Computed values

compound & symmetry & case & method & remark & result & measured \\
\hline
NiCuSn2 & P3m1 & - & MACE-MPA-0 (machine-learned potential) & - & elastic constant C44 47.12 GPa; Poisson's ratio (Hill average) 0.323; longitudinal speed of sound in a polycrystal 4.048 km/s; transverse speed of sound in a polycrystal 2.071 km/s; elastic Debye temperature 261.6 K & - \\
KI & Fm-3m & - & DFT-PBEsol & - & theoretical smallest direct gap 3.860 eV & band gap 6.34 eV (rock salt, mostly low-temperature values) \\
ordered MoS0.25Te1.75 & - & 2D form & DFT-r2SCAN & - & density of states within about 0.2 eV of the Fermi level 0.245 states/eV per atom & - \\
tetragonal PbTiO3 & P4mm & +3% uniaxial strain along [001], other dimensions held & GLLB-SC & doubtful & mean electron mass 1.12 m_e & - \\
AuAgSe & Pmmm & under an applied pressure of 15 GPa & WC & - & volume 20.4 Å³/atom & - \\
β-beryllia & - & - & DFT-PBEsol & - & static permittivity 6.9 & BeO (P63mc): static permittivity 7 \\
LiCuTi4S8 & F-43m & uniaxially strained by +2% along [111] & DFT-PBE & - & lattice constant a 10.11 Å; density 3.338 g/cm³; mean distance to the nearest neighbour 2.343 Å; shortest distance from Cu to its first shell of neighbours 2.277 Å; longest distance from Cu to its first shell of neighbours 2.287 Å; mean transverse strain -0.605 % & - \\
YSc6N7 & C2/m & +2% biaxial strain in the (010) plane & DFT-PBEsol & - & lattice constant a 14.25 Å; lattice constant b 3.175 Å; lattice constant c 8.012 Å; density 4.512 g/cm³; mean distance to the nearest neighbour 2.241 Å; shortest distance from Y to its first shell of neighbours 2.351 Å & - \\